HSE06@PBE run on Ge3Si3N8 (P31c) finished: calculated width of the largest electronic gap close to EF = 5.122 eV, calculated gap between the highest occupied and lowest unoccupied levels = 5.122 eV
DFT-r2SCAN run on Al3Ga2P4As (No. 8), Pb substituting for Al (Pb_Al) (site 2 of 3), 1 in 9 finished: calculated width of the largest electronic gap close to EF = 0.718 eV, calculated gap between the highest occupied and lowest unoccupied levels = 0.000 eV